Simulation summary

Task: estimate the GGA-PBEsol result for S substituting for N (S(N)) (next to 3 Nb and 3 Ta) in N3NbTa2 (P-6m2) (1 in 12) (remark: doubtful: it includes the strain energy of another functional's geometry).
Answer: energy of substitution 2.51 eV

Q: What does vdW-DF2 give for the (110) surface of K (Im-3m) (3.7 Å film)?
A: The surface energy γ is 0.17 J m-2.
In experiments on K (Im-3m), the mean surface energy is 0.12 J/m².

Task: estimate the r²SCAN result for Sb substituting for Se (site 1 of 3) in Nb2Se3Te (P3m1) (under +1% of biaxial strain in the (0001) plane, 16.7% Sb).
Answer: near-Fermi-level density of states (DOS, window half-width ≈ 0.4 eV) 0.753 states/eV per atom

Task: estimate the MS2 result for B3GaP2Sb2 (Cmm2).
Answer: mean atomic volume 16.7 A^3/atom

Q: What does GGA-PBE give for ordered Ga0.8Al0.2As (Cm)?
A: The a-axis lattice constant is 13.51 angstrom, the b lattice parameter is 4.077 angstrom and the c lattice constant is 9.978 angstrom.

Task: estimate the r²SCAN result for the (10-10) surface of 4H-ZnS (P63mc) (6.7 Å film).
Answer: E_vac − E_VBM 6.19 eV
In experiments on ZnS (phase not stated), the ionisation energy is 7.5 eV.

Q: What does GGA-PBEsol give for the (11-20) surface of AuGaSeTe (R3m) (6.4 Å film)?
A: The mean distance to the closest neighbouring atom is 2.472 angstrom, the height difference between the highest and lowest nuclei in the film is 4.960 angstrom and the shortest nearest-neighbor distance is 2.359 angstrom.

Q: What does PBE+D3 give for an isolated sheet of BiI2S2Sb (Pmn2_1) (2 layers)?
A: The E_vac − E_VBM is 5.71 eV.

Q: What does RPBE give for the (100) surface plane of PdPtSi2Ti2 (Pmn2_1) (7.6 Å film) (remark: doubtful: it includes the strain energy of another functional's geometry)?
A: The surface energy γ is 2.01 J m-2.

Task: estimate the GGA-PBEsol result for a (110) film of InP (about 8 Å thick, with N for the outermost P).
Answer: calculated minimum direct energy gap 0.329 eV

Q: What does GGA-PBEsol give for the (11-20) surface plane of ordered Mg0.5Hg0.5O (P3m1) (6.7 Å film)?
A: The E_vac − E_VBM is 6.26 eV.

Q: What does GGA-PBEsol give for an isolated sheet of ordered Hf0.5Zr0.5PI0.25Cl0.75?
A: The enthalpy of formation is -1.05 eV/atom.

Q: What does LDA give for ordered Mg2Al0.5In0.5B6 (Immm) (remark: doubtful: it includes the strain energy of another functional's geometry)?
A: The formation energy referenced to the P6/mmm phases of Mg2AlB6 and Mg2InB6 is 25.60 meV/atom.

Q: What does GGA-PBEsol give for the (11-20) surface plane of AsGa2N (P3m1) (5.4 Å film)?
A: The E_vac − E_VBM is 5.07 eV.

Task: estimate the LDA result for PS3Y4 (Pm-3m).
Answer: enthalpy of formation -2.20 eV/atom

Task: estimate the PBEsol+D3 result for the (11-20) surface plane of SeTe2Zn3 (P3m1) (4.3 Å film).
Answer: E_vac − E_VBM 5.54 eV